Relaxed structures from a DFT study of interstitial Li at the As core of the perfect 60° dislocation in GaAs (F-43m)

They can include metastable forms and reference structures, such as a clean host or a free molecule. Learned potentials proposed many of the starting structures, and made any amorphous part.

The defect in the dipole's cell (As288Ga288Li, charge +1), relaxed in r2SCAN:
577
Lattice="18.9511 -19.7375 -0.8986 22.6495 19.7375 0.508 0 0 16.0337" pbc="T T T"
As 24.823 -0.433 -0.225
As 23.016 -3.707 0.013
Ga 18.336 -2.877 -0.003
Ga 25.323 -2.869 0.017
Ga 23.182 -6.171 0.142
As 16.095 -3.75 0.079
As 20.645 -16.858 0.21
Ga 23.022 -16.021 0.208
As 23.189 -13.556 0.237
As 25.607 -10.273 0.232
Ga 20.928 -9.452 0.222
As 20.875 -6.99 0.162
As 27.958 -6.919 0.209
Ga 16.268 -6.195 0.218
As 30.338 -3.434 0.191
Ga 16.124 -16.038 0.267
As 16.278 -13.583 0.325
Ga 25.551 -12.762 0.255
Ga 18.58 -12.74 0.265
As 18.624 -10.284 0.265
Ga 27.952 -9.437 0.274
Ga 30.3 -5.99 0.275
Ga 14.068 -9.485 0.378
As 14.01 -7.056 0.379
As 11.785 -10.291 0.508
Ga 11.643 -3.065 0.481
Ga 32.877 -2.738 0.495
As 11.173 -0.634 0.495
Ga 9.469 -6.381 0.625
As 7.157 -7.052 0.725
As 40.428 -0.436 0.663
As 33.503 -0.317 0.737
Ga 35.914 0.445 0.693
As 9.457 -3.994 0.753
As 36.463 2.867 0.837
Ga 5.174 -2.856 0.872
Ga 1.197 0.444 1.048
Ga 32.14 3.969 1.008
Ga 34.446 7.039 0.959
As 5.71 -0.436 1.072
Ga 8.125 0.343 1.087
As 8.822 2.751 1.146
As 29.904 3.11 1.144
As 32.132 6.357 1.059
Ga 27.563 7.074 1.24
Ga 29.813 10.276 1.163
Ga 11.352 3.48 1.299
As 11.314 6.019 1.263
Ga 13.655 6.934 1.337
As 13.658 9.451 1.28
As 27.522 9.494 1.257
Ga 25.332 13.59 1.339
Ga 25.448 3.743 1.414
As 18.411 6.16 1.413
As 25.315 6.188 1.354
Ga 20.718 6.988 1.407
As 20.672 9.448 1.378
Ga 16.004 10.276 1.353
Ga 22.976 10.283 1.351
As 23.029 12.74 1.38
As 16.064 12.763 1.356
Ga 18.425 13.558 1.398
As 25.507 16.042 1.416
As 16.264 2.85 1.477
As 23.213 2.862 1.508
Ga 18.569 3.698 1.5
As 18.621 16.022 1.458
Ga 20.995 16.864 1.465
As 14.476 -0.522 1.615
Ga 16.71 0.409 1.688
Ga 23.62 0.423 1.734
As 21.362 -0.438 1.752
As 28.275 -0.357 1.776
As 19.519 -3.715 2.022
Ga 21.796 -2.879 1.986
As 26.605 -3.655 2.065
Ga 14.952 -2.934 2.075
Ga 28.95 -2.77 2.123
Ga 30.271 0.903 2.065
Ga 19.536 -16.021 2.222
Ga 22.039 -12.732 2.242
As 22.094 -10.267 2.229
Ga 24.423 -9.451 2.226
As 17.42 -7.012 2.223
As 24.39 -6.976 2.162
Ga 19.7 -6.171 2.157
Ga 26.717 -6.135 2.188
As 17.202 -16.885 2.257
As 19.71 -13.563 2.261
Ga 15.182 -12.732 2.341
As 29.117 -10.311 2.3
Ga 17.484 -9.46 2.273
As 31.476 -6.884 2.311
As 15.2 -10.296 2.368
Ga 12.874 -6.29 2.412
As 12.78 -3.873 2.423
Ga 10.639 -9.529 2.537
Ga 33.854 -6.12 2.456
As 34.015 -3.636 2.506
As 10.614 -7.128 2.597
Ga 36.451 -2.862 2.569
As 36.971 -0.432 2.686
Ga 39.353 0.42 2.676
Ga 6.069 -6.211 2.754
Ga 8.447 -3.094 2.803
Ga 32.573 0.73 2.785
As 6.15 -3.778 2.855
Ga 35.465 3.787 2.861
As 35.541 6.21 2.941
As 2.271 -0.413 3.044
As 33.174 3.086 2.98
As 9.038 -0.728 3.106
Ga 4.646 0.441 3.077
As 5.202 2.868 3.109
Ga 7.646 3.627 3.145
Ga 30.997 7.113 3.087
As 30.965 9.515 3.144
Ga 28.763 3.903 3.166
As 7.758 6.117 3.166
As 28.719 6.311 3.227
Ga 10.134 6.901 3.245
As 12.671 2.719 3.33
As 24.113 9.457 3.348
Ga 12.487 10.324 3.264
Ga 26.394 10.305 3.278
As 26.423 12.741 3.327
As 26.599 2.914 3.424
Ga 14.995 3.648 3.438
As 14.882 6.13 3.363
As 21.886 6.163 3.416
Ga 17.211 6.973 3.404
Ga 24.164 7.008 3.363
As 17.181 9.448 3.365
Ga 19.511 10.267 3.382
As 19.572 12.731 3.399
Ga 21.901 13.566 3.393
Ga 24.433 16.891 3.436
Ga 13.148 0.256 3.482
As 19.772 2.862 3.528
Ga 22.046 3.708 3.497
As 22.098 16.024 3.458
As 17.912 -0.441 3.734
Ga 20.171 0.417 3.721
Ga 27.045 0.498 3.727
As 24.824 -0.432 3.782
As 23.017 -3.707 4.02
Ga 18.348 -2.877 4.009
Ga 25.323 -2.868 4.024
Ga 23.182 -6.17 4.15
As 16.112 -3.752 4.098
As 20.644 -16.858 4.218
Ga 23.021 -16.022 4.217
As 23.188 -13.556 4.246
As 25.606 -10.272 4.242
Ga 20.929 -9.452 4.23
As 20.875 -6.991 4.169
As 27.957 -6.917 4.218
Ga 16.273 -6.196 4.23
As 30.337 -3.433 4.2
Ga 16.125 -16.039 4.274
As 16.279 -13.585 4.329
Ga 25.55 -12.762 4.264
Ga 18.581 -12.741 4.273
As 18.625 -10.284 4.272
Ga 27.951 -9.435 4.284
Ga 30.3 -5.989 4.284
Ga 14.073 -9.492 4.39
As 14.02 -7.069 4.395
Ga 11.64 -3.021 4.423
As 11.131 -0.649 4.404
As 11.787 -10.292 4.517
Ga 32.878 -2.737 4.504
Ga 9.471 -6.377 4.628
As 7.159 -7.053 4.731
As 40.427 -0.436 4.671
As 33.503 -0.317 4.746
Ga 35.915 0.444 4.702
As 9.47 -3.994 4.751
As 36.463 2.867 4.845
Ga 5.161 -2.856 4.884
Ga 32.14 3.968 5.016
Ga 34.446 7.038 4.967
As 5.701 -0.438 5.083
Ga 8.118 0.341 5.08
Ga 1.196 0.444 5.054
As 32.132 6.357 5.068
As 8.818 2.748 5.151
As 29.904 3.109 5.152
Ga 27.564 7.074 5.249
Ga 29.813 10.276 5.171
Ga 11.352 3.463 5.289
As 11.314 6.01 5.267
Ga 13.652 6.93 5.342
As 13.657 9.449 5.288
As 27.522 9.494 5.265
Ga 25.328 13.588 5.348
Ga 25.449 3.744 5.423
As 18.408 6.156 5.421
As 25.315 6.188 5.363
Ga 20.715 6.985 5.415
As 20.67 9.446 5.386
Ga 16.003 10.275 5.36
Ga 22.974 10.282 5.36
As 23.026 12.738 5.388
As 16.064 12.762 5.364
Ga 18.424 13.558 5.406
As 25.498 16.041 5.427
As 16.257 2.841 5.481
As 23.214 2.862 5.516
Ga 18.562 3.693 5.506
As 18.621 16.022 5.466
Ga 20.995 16.865 5.472
As 14.452 -0.537 5.575
Ga 16.683 0.396 5.685
Ga 23.627 0.424 5.745
As 21.372 -0.438 5.764
As 28.272 -0.357 5.785
As 19.529 -3.716 6.032
Ga 21.804 -2.879 5.996
As 26.604 -3.655 6.074
Ga 14.937 -2.928 6.08
Ga 28.949 -2.769 6.132
Ga 30.269 0.902 6.073
Ga 19.536 -16.021 6.231
As 22.092 -10.266 6.238
Ga 24.422 -9.451 6.235
As 17.427 -7.015 6.233
As 24.388 -6.975 6.172
Ga 19.704 -6.171 6.166
Ga 26.715 -6.135 6.198
As 17.202 -16.883 6.267
As 19.709 -13.562 6.271
Ga 15.186 -12.742 6.349
Ga 22.038 -12.731 6.251
As 29.117 -10.314 6.307
Ga 17.487 -9.462 6.282
As 31.476 -6.885 6.319
As 15.208 -10.31 6.373
Ga 12.871 -6.277 6.41
As 12.757 -3.862 6.389
Ga 10.639 -9.529 6.544
Ga 33.854 -6.121 6.464
As 34.016 -3.636 6.515
As 10.614 -7.129 6.601
Ga 36.453 -2.862 6.578
As 36.972 -0.432 6.695
Ga 39.355 0.421 6.686
Ga 6.069 -6.212 6.759
Ga 8.452 -3.097 6.793
Ga 32.572 0.73 6.794
As 6.153 -3.779 6.859
Ga 35.465 3.786 6.869
As 35.542 6.208 6.949
As 33.173 3.085 6.988
As 9.048 -0.73 7.09
As 2.265 -0.414 7.054
Ga 4.637 0.441 7.083
As 5.2 2.866 7.117
Ga 7.645 3.626 7.148
Ga 30.997 7.112 7.095
Ga 28.762 3.902 7.174
As 7.758 6.116 7.174
As 28.719 6.309 7.235
Ga 10.135 6.896 7.249
As 30.965 9.514 7.152
As 12.669 2.712 7.327
Ga 12.487 10.323 7.271
Ga 26.393 10.304 7.285
As 26.422 12.74 7.334
Ga 13.138 0.244 7.445
As 26.599 2.914 7.433
Ga 14.992 3.644 7.44
As 14.88 6.127 7.369
As 21.884 6.162 7.423
Ga 17.209 6.971 7.411
Ga 24.163 7.007 7.371
As 17.18 9.446 7.373
As 24.112 9.456 7.356
Ga 19.509 10.265 7.39
As 19.57 12.73 7.407
Ga 21.898 13.564 7.402
Ga 24.424 16.89 7.445
As 19.77 2.861 7.535
Ga 22.044 3.707 7.505
As 22.092 16.023 7.467
As 17.911 -0.444 7.729
Ga 20.169 0.416 7.725
Ga 27.044 0.498 7.738
As 24.823 -0.432 7.795
As 23.017 -3.707 8.033
Ga 18.348 -2.878 8.012
Ga 25.323 -2.868 8.035
As 16.113 -3.755 8.094
As 20.645 -16.858 8.228
Ga 23.022 -16.022 8.225
Ga 20.928 -9.451 8.24
As 20.874 -6.99 8.181
As 27.958 -6.919 8.226
Ga 16.275 -6.198 8.236
Ga 23.182 -6.17 8.161
As 30.337 -3.434 8.208
Ga 16.125 -16.038 8.285
As 16.277 -13.583 8.343
As 23.188 -13.556 8.255
Ga 25.551 -12.763 8.271
Ga 18.579 -12.74 8.283
As 18.624 -10.283 8.284
As 25.606 -10.273 8.25
Ga 27.952 -9.438 8.292
Ga 30.3 -5.99 8.292
Ga 14.076 -9.506 8.389
As 14.027 -7.088 8.379
Ga 11.639 -3.022 8.396
As 11.13 -0.648 8.401
As 11.787 -10.296 8.523
Ga 32.878 -2.738 8.512
Ga 9.47 -6.378 8.629
As 7.158 -7.055 8.738
As 40.428 -0.436 8.682
Ga 35.915 0.444 8.71
As 9.47 -3.994 8.75
As 33.503 -0.317 8.754
Ga 5.157 -2.859 8.883
As 36.463 2.867 8.854
Ga 32.139 3.967 9.024
Ga 34.445 7.036 8.975
As 5.698 -0.441 9.087
Ga 8.114 0.337 9.054
Ga 1.198 0.444 9.067
As 32.132 6.355 9.075
As 8.817 2.742 9.156
As 29.904 3.109 9.16
Ga 29.812 10.274 9.177
Ga 11.349 3.459 9.282
As 11.314 6.006 9.274
Ga 13.652 6.928 9.348
Ga 27.562 7.072 9.257
As 13.657 9.447 9.296
As 27.521 9.492 9.273
Ga 25.447 3.742 9.431
As 18.407 6.155 9.428
As 25.314 6.187 9.371
Ga 20.714 6.984 9.422
As 20.669 9.445 9.394
Ga 16.003 10.273 9.368
Ga 22.973 10.281 9.368
As 23.024 12.737 9.396
As 16.064 12.761 9.373
Ga 18.424 13.558 9.415
Ga 25.326 13.587 9.354
As 25.494 16.04 9.433
As 16.257 2.839 9.485
As 23.211 2.861 9.524
Ga 18.56 3.692 9.513
As 18.621 16.021 9.476
Ga 20.996 16.865 9.483
As 14.466 -0.54 9.559
Ga 16.692 0.393 9.681
As 21.359 -0.439 9.776
As 28.274 -0.358 9.794
Ga 23.618 0.422 9.756
As 19.519 -3.714 10.044
Ga 21.796 -2.879 10.007
As 26.605 -3.656 10.083
Ga 14.958 -2.923 10.078
Ga 28.95 -2.77 10.141
Ga 30.27 0.902 10.082
Ga 19.536 -16.02 10.24
As 22.093 -10.266 10.247
Ga 24.423 -9.451 10.244
As 17.42 -7.01 10.246
As 24.389 -6.976 10.18
Ga 19.7 -6.169 10.178
Ga 26.716 -6.136 10.206
As 17.202 -16.884 10.276
As 19.71 -13.562 10.28
Ga 22.038 -12.731 10.259
As 29.118 -10.318 10.316
Ga 17.483 -9.459 10.293
As 31.476 -6.886 10.327
As 12.798 -3.923 10.317
Ga 15.183 -12.733 10.362
As 15.201 -10.298 10.39
Ga 12.882 -6.329 10.396
Ga 10.636 -9.535 10.549
Ga 33.854 -6.121 10.473
As 34.015 -3.636 10.523
As 10.611 -7.135 10.604
Ga 36.452 -2.862 10.587
As 36.971 -0.432 10.703
Ga 39.353 0.421 10.694
Ga 6.061 -6.222 10.764
Ga 8.426 -3.131 10.787
Ga 32.572 0.73 10.802
As 6.129 -3.791 10.865
Ga 35.465 3.787 10.878
As 33.173 3.085 10.997
As 35.541 6.209 10.959
As 8.955 -0.748 11.1
As 2.274 -0.414 11.065
Ga 4.651 0.44 11.095
As 5.203 2.867 11.126
Ga 30.995 7.109 11.103
Ga 7.647 3.623 11.153
Ga 28.762 3.901 11.182
As 7.759 6.113 11.182
As 28.717 6.308 11.243
As 30.962 9.511 11.159
As 12.67 2.732 11.335
Ga 10.137 6.891 11.257
Ga 12.487 10.322 11.279
Ga 26.39 10.299 11.293
As 26.415 12.734 11.341
Ga 13.191 0.295 11.422
As 26.598 2.913 11.441
Ga 15.001 3.649 11.447
As 14.882 6.13 11.377
As 21.883 6.159 11.431
Ga 17.212 6.971 11.419
Ga 24.161 7.005 11.379
As 17.181 9.447 11.382
As 24.11 9.453 11.364
Ga 19.511 10.265 11.399
As 19.572 12.73 11.416
Ga 21.901 13.565 11.411
As 19.766 2.86 11.543
Ga 22.042 3.704 11.513
As 22.098 16.023 11.477
Ga 24.432 16.891 11.457
As 17.887 -0.443 11.746
Ga 20.154 0.415 11.74
Ga 27.044 0.497 11.745
As 24.823 -0.433 11.801
As 23.016 -3.707 12.04
Ga 18.339 -2.876 12.026
Ga 25.322 -2.869 12.043
As 16.096 -3.743 12.113
As 11.142 -0.721 12.128
As 20.645 -16.858 12.236
Ga 23.022 -16.021 12.233
Ga 20.928 -9.451 12.248
As 20.874 -6.99 12.189
As 27.958 -6.919 12.234
Ga 16.267 -6.19 12.249
Ga 23.182 -6.171 12.168
As 30.338 -3.434 12.217
Ga 16.124 -16.038 12.293
As 23.189 -13.556 12.262
Ga 25.551 -12.764 12.279
Ga 18.58 -12.74 12.291
As 18.624 -10.284 12.291
As 25.607 -10.274 12.258
Ga 27.953 -9.438 12.299
Ga 30.3 -5.99 12.3
Ga 11.642 -3.133 12.268
As 16.278 -13.583 12.351
Ga 14.07 -9.489 12.411
As 14.012 -7.062 12.409
As 11.785 -10.292 12.533
Ga 32.878 -2.738 12.521
Ga 9.464 -6.39 12.633
As 7.153 -7.058 12.744
As 9.459 -4.002 12.749
As 40.428 -0.436 12.689
Ga 35.914 0.444 12.719
As 33.503 -0.317 12.763
Ga 5.168 -2.855 12.902
As 36.463 2.867 12.863
Ga 32.14 3.968 13.033
Ga 34.445 7.038 12.984
As 5.715 -0.437 13.104
Ga 8.14 0.347 13.114
Ga 1.198 0.444 13.073
As 32.132 6.357 13.084
As 8.824 2.751 13.167
As 29.904 3.109 13.169
Ga 29.811 10.271 13.186
Ga 11.354 3.457 13.304
As 11.318 6.005 13.286
Ga 27.562 7.071 13.265
As 13.658 9.448 13.305
As 27.519 9.491 13.281
Ga 25.447 3.742 13.439
As 18.406 6.153 13.438
As 25.314 6.186 13.379
Ga 13.655 6.93 13.358
Ga 20.714 6.983 13.431
As 20.67 9.444 13.403
Ga 16.004 10.275 13.377
Ga 22.974 10.281 13.377
As 23.027 12.738 13.406
As 16.064 12.762 13.381
Ga 18.425 13.558 13.423
Ga 25.33 13.588 13.365
As 25.503 16.041 13.446
As 16.252 2.841 13.499
As 23.212 2.861 13.532
Ga 18.561 3.689 13.523
As 18.622 16.022 13.484
Ga 20.996 16.865 13.491
As 14.389 -0.514 13.617
Ga 16.663 0.393 13.702
As 21.363 -0.439 13.78
As 28.274 -0.358 13.802
Ga 23.621 0.423 13.761
Ga 21.797 -2.88 14.014
As 19.519 -3.714 14.051
As 26.605 -3.656 14.091
Ga 14.922 -2.924 14.095
Ga 28.95 -2.77 14.149
Ga 30.27 0.903 14.091
Ga 19.536 -16.021 14.248
As 24.389 -6.976 14.188
Ga 19.7 -6.17 14.184
Ga 26.716 -6.136 14.214
As 17.202 -16.884 14.284
As 19.71 -13.562 14.287
Ga 22.038 -12.732 14.267
As 22.093 -10.267 14.254
As 29.118 -10.315 14.323
Ga 17.484 -9.46 14.3
Ga 24.423 -9.452 14.252
As 17.421 -7.011 14.25
As 31.476 -6.885 14.335
Li 11.773 -1.45 14.304
Ga 15.183 -12.734 14.369
As 15.202 -10.299 14.397
Ga 12.848 -6.295 14.427
As 12.725 -3.86 14.383
Ga 33.855 -6.121 14.481
As 34.015 -3.636 14.531
Ga 10.636 -9.534 14.56
As 10.594 -7.132 14.618
Ga 36.452 -2.862 14.595
As 36.971 -0.432 14.712
Ga 39.353 0.421 14.702
Ga 6.077 -6.208 14.776
Ga 8.477 -3.091 14.815
Ga 32.572 0.73 14.811
As 6.173 -3.772 14.874
Ga 35.464 3.787 14.887
As 33.173 3.086 15.005
As 35.541 6.21 14.967
As 9.074 -0.717 15.141
As 2.271 -0.413 15.071
Ga 4.645 0.442 15.102
As 5.204 2.868 15.134
Ga 30.996 7.11 15.112
Ga 7.648 3.626 15.168
Ga 28.762 3.902 15.191
As 7.759 6.115 15.19
As 30.961 9.512 15.169
As 28.718 6.309 15.252
Ga 10.136 6.896 15.266
Ga 12.488 10.323 15.288
Ga 26.396 10.306 15.302
As 12.679 2.757 15.371
As 26.599 2.913 15.449
As 14.886 6.14 15.389
As 21.885 6.162 15.44
Ga 17.216 6.977 15.429
Ga 24.164 7.008 15.387
As 17.183 9.451 15.39
As 24.115 9.458 15.373
Ga 19.513 10.268 15.408
As 19.573 12.732 15.424
As 26.428 12.744 15.351
Ga 21.901 13.566 15.419
Ga 15.012 3.664 15.466
Ga 22.045 3.706 15.521
As 22.097 16.024 15.485
Ga 24.43 16.891 15.465
Ga 13.232 0.348 15.61
As 19.769 2.861 15.552
As 17.892 -0.441 15.749
Ga 20.159 0.415 15.739
Ga 27.044 0.498 15.753
